Calculated properties

Compound; Space group; System; Functional; Remark; Result
RbCu3TeSe; P3m1; -; DD-PBE0; -; calculated band gap 2.73 eV
InAlB2P4; Pmm2, #25; at a pressure of 5 GPa; HSE; -; lowest optical phonon at the zone centre (negative if imaginary) 90.33 cm⁻¹
BaSnF6; Fm-3m; -; PBEsol+D3(BJ); -; "mean electronic relative permittivity 1.836; long-wavelength refractive index (mean over directions) 1.355; birefringence (extraordinary less ordinary index) 0.000"
Cu3AsTe2Se2; C2, #5; +3% uniaxial deformation along [001], cell otherwise fixed; SevenNet-l3i5 (machine-learned potential); -; lowest optical phonon at the zone centre (negative if imaginary) 48.15 cm⁻¹
Fe2Pt2Al; C2/m, #12; -; PBEsol+DMFT; -; "largest lasting moment of a d shell in the paramagnet 2.224 μB; largest instantaneous moment of a d shell 2.584 μB"
AlInS2; R-3m, #166; -; optB88-vdW; -; "density of states within about 0.2 eV of the Fermi level 0.078 states/eV per atom; shear modulus (Hill average) 25.72 GPa; Young's modulus (Hill average) 67.34 GPa; elastic constant C11 111.3 GPa; elastic constant C12 36.27 GPa; elastic constant C13 30.31 GPa"
Al2ZnSnN4; Pm, #6; -; MACE-MPA-0+D3(BJ) (machine-learned potential); without LO-TO splitting; top optical phonon 693 cm-1
Heusler FeCo2Ge; -; uniaxially strained by +2.4% along [110]; PBEsol+DMFT; -; "largest lasting moment of a d shell in the paramagnet 2.571 μB; largest instantaneous moment of a d shell 2.760 μB"